Computed values

vdW-DF2 run on Re(0001) with adsorbed O2 and no other surface species or termination layer, coverage 0.95 per nm², intact (remark: at best metastable, as a reacted form is lower in r2SCAN+rVV10) finished: shortest interfacial O-Re bond, adsorbate O to substrate Re = 1.83 Å